La2Ti2O7 pyrochlore, +3% equibiaxial strain in (110), other strain components zero by PBEsol -> strain energy 28.01 meV atom⁻¹, half-trace of the in-plane stress tensor (compression negative) 11.33 GPa
stannite Cu2HgSnSe4, shear strain of +2.25% between the [001] and [110] directions by PBE -> strain energy 1.160 meV atom⁻¹, shear stress 0.636 GPa